Q: What does PBE0 give for tetragonal C2CaO6Zn in P-4?
A: The net magnetization is 0.00 μ_B/atom.

Q: What does r²SCAN give for cubic CaGdTl2 in Fm-3m?
A: The maximum local magnetic moment is 7.21 μ_B, the magnetisation μ_0M is 0.00 T, the magnitude of the spin polarization at the Fermi level is 0.00 % and the energy by which FM order is favored over the best competing order is -19 meV per magnetic atom.